crystal; case; theory; remark; result
a free-standing (201) film of 8 cation layers cut from antipolar orthorhombic (Pbca) ZrO2; indexed on a 10.1 × 5.3 × 5.1 Å cell, bare; r²SCAN+rVV10; this method missed its lab check; "surface relaxation of the metal-layer spacing d_1,2 compared with the bulk crystal (first layer outermost, mean of both surfaces) -4.8 %; surface relaxation of the metal-layer spacing d_2,3 compared with the bulk crystal (first layer outermost, mean of both surfaces) -0.6 %; surface relaxation of the metal-layer spacing d_3,4 compared with the bulk crystal (first layer outermost, mean of both surfaces) 0.2 %; surface relaxation of the metal-layer spacing d_4,5 compared with the bulk crystal (first layer outermost, mean of both surfaces) -1.3 %"
unsupported (100) nanosheet comprising 7 cationic layers of t-Hf0.5Zr0.5O2 (P42/nmc); hkl relative to a 3.6 Å × 3.6 Å × 5.2 Å cell, alternating Hf and Zr cation planes, unpassivated; r²SCAN+rVV10; "this method missed its lab check; the film left that phase as it relaxed, and what it became depends on the search"; "surface relaxation of the metal-layer spacing d_1,2 compared with the bulk crystal (first layer outermost, mean of both surfaces) -29.4 %; surface relaxation of the metal-layer spacing d_2,3 compared with the bulk crystal (first layer outermost, mean of both surfaces) 23.8 %; surface relaxation of the metal-layer spacing d_3,4 compared with the bulk crystal (first layer outermost, mean of both surfaces) -5.8 %"
a free-standing (001) film of 6 cation layers cut from antipolar orthorhombic (Pbca) HfO2; indexed on a 10.0 × 5.2 × 5.0 Å cell, with 2 H2O taken up on each face per 52 Å² cell; r²SCAN+rVV10; "not checked against measurements; sensitive to the arrangement of H"; "Δd_1,2/d_bulk (cation layers counted from the higher-vacuum-level face) -9.2 %; Δd_2,3/d_bulk (cation layers counted from the higher-vacuum-level face) 2.5 %; Δd_3,4/d_bulk (cation layers counted from the higher-vacuum-level face) 0.4 %; Δd_4,5/d_bulk (cation layers counted from the higher-vacuum-level face) 2.5 %; Δd_5,6/d_bulk (cation layers counted from the higher-vacuum-level face) -9.5 %"
8-cation-layer free-standing (100) slab of α-PbO2-structured SnO2 (Pbcn); indices in the a, b, c = 4.7, 5.7, 5.2 Å setting, adsorbate-free; r²SCAN+rVV10; this method missed its lab check; "surface relaxation of the metal-layer spacing d_1,2 compared with the bulk crystal (first layer outermost, mean of both surfaces) -1.1 %; surface relaxation of the metal-layer spacing d_2,3 compared with the bulk crystal (first layer outermost, mean of both surfaces) -0.5 %; surface relaxation of the metal-layer spacing d_3,4 compared with the bulk crystal (first layer outermost, mean of both surfaces) -0.2 %; surface relaxation of the metal-layer spacing d_4,5 compared with the bulk crystal (first layer outermost, mean of both surfaces) -0.3 %"
I41/amd TiO2 (anatase) as a freestanding (101) slab 4 cation layers thick; 2×1 in-plane cell, uptake of 2 H2O per face per 39 Å²; r²SCAN+rVV10; not checked against measurements; "surface relaxation of the metal-layer spacing d_1,2 compared with the bulk crystal (first layer outermost, mean of both surfaces) 0.5 %; surface relaxation of the metal-layer spacing d_2,3 compared with the bulk crystal (first layer outermost, mean of both surfaces) -0.3 %"
5-cation-layer α-Al2O3(11-20) slab (corundum, R-3c) in vacuum; indices in the a, b, c = 4.8, 4.8, 13.0 Å setting, adsorbate-free; r²SCAN+rVV10; this method missed its lab check; "surface relaxation of the metal-layer spacing d_1,2 compared with the bulk crystal (first layer outermost, mean of both surfaces) -0.7 %; surface relaxation of the metal-layer spacing d_2,3 compared with the bulk crystal (first layer outermost, mean of both surfaces) 0.3 %"
wurtzite AlN (0001) slab model (space group P63mc, 7 cation layers, no substrate); no adsorbates; r²SCAN+rVV10; "this method missed its lab check; it may have no barrier to the lower form; only metastable"; "cation interlayer relaxation Δd_1,2 vs. bulk (counted from the P+ surface) 0.4 %; cation interlayer relaxation Δd_2,3 vs. bulk (counted from the P+ surface) -1.4 %; cation interlayer relaxation Δd_3,4 vs. bulk (counted from the P+ surface) -1.5 %; cation interlayer relaxation Δd_4,5 vs. bulk (counted from the P+ surface) -1.5 %; cation interlayer relaxation Δd_5,6 vs. bulk (counted from the P+ surface) -1.3 %; cation interlayer relaxation Δd_6,7 vs. bulk (counted from the P+ surface) -1.5 %"